DFT results

- bare Cu(111), inhibitor layer of benzoic acid (bound by PhCOOH → C7H5O2* + ½ H2), 1.48 nm² cell: optB88-vdW//r2SCAN+rVV10 (remark: r2SCAN+rVV10 missed its lab check on layers' densities and losses) reaction energy per newly adsorbed molecule as the surface density rises from 0 to 0.7 molecules/nm² -0.77 eV, reaction energy per newly adsorbed molecule as the surface density rises from 0.7 to 1.3 molecules/nm² -0.98 eV, reaction energy per newly adsorbed molecule as the surface density rises from 1.3 to 2 molecules/nm² -1.03 eV, reaction energy per newly adsorbed molecule as the surface density rises from 2 to 2.7 molecules/nm² -1.15 eV, reaction energy per newly adsorbed molecule as the surface density rises from 2.7 to 3.4 molecules/nm² -1.19 eV, reaction energy per newly adsorbed molecule as the surface density rises from 3.4 to 4 molecules/nm² -1.47 eV